Simulation summary

According to DFT-HSE06, YScPt(10-10) (space group P-62m) (6.1 Å thick film) has a mean density of states in a window of roughly ±0.2 eV centred on E_F of 1.008 states/eV per atom. According to DFT-r2SCAN, a neutral Ag vacancy (site 6 of 6) in Pt5Ag6 (space group Cm) (33-atom cell) has an average outward relaxation of the first-neighbor shell around the defect of -0.044 Å and a largest host-atom relaxation distance of 0.104 Å. According to DFT-r2SCAN, Cs2AgAuCl2Br4 (space group I4/mmm) has a cell length a of 7.664 Å and a lattice constant c of 11.28 Å. According to BLYP, MgCN2(11-20) (space group R-3m) (8.2 Å thick film) has an ionization energy of 5.10 eV. According to DFT-PBEsol, Sr5Mg(10-10) (space group P-62m) (18.2 Å thick film) (remark: doubtful) has a mean density of states in a window of roughly ±0.2 eV centred on E_F of 1.019 states/eV per atom. At the DD-r²SCANH level, silicon-site gold (Au_{Si}) (site 2 of 2) in two-layer pseudowollastonite (CaSiO3) (1 in every 6 substituted) (remark: doubtful) shows a calculated largest eigenvalue gap in the neighborhood of the Fermi level of 3.864 eV. According to DFT-PBEsol, a (0001) thin film of CoNi3Cu2 (approximately 12 Å thick, with Pd on the outermost Ni sites) has a workfunction of 5.36 eV. At the SCAN level, lithium-site magnesium (Mg_{Li}) in Li2CaZrAs4 (space group P4mm) (x_Mg = 25%) shows a mean density of states in a window of roughly ±0.4 eV centred on E_F of 0.234 states/eV per atom. According to PET-OMat-S (machine-learned potential), a neutral vacancy on the tellurium sublattice (V_{Te}) (site 3 of 6) in Mg3HgZn2Te6 (space group P3m1) (relative to the pure elements, supercell of 36 atoms) has a defect formation energy of 3.31 eV. According to r²SCAN+D3(BJ)-ATM, In4P3As(11-20) (space group P3m1) (8.4 Å thick film) has a surface formation energy of 0.70 J m-2. According to DFT-r2SCAN, TaNbSn(100) (space group I4mm) (12.3 Å thick film) has a mean density of states in a window of roughly ±0.2 eV centred on E_F of 0.581 states/eV per atom. At the DFT-HSE06 level, tin-site antimony (Sb_{Sn}) (site 2 of 4) in Sn2GeSi2 (space group P1) (1 in every 12 substituted) (remark: doubtful: it includes the strain energy of another functional's geometry) shows an energy of substitution of 0.73 eV.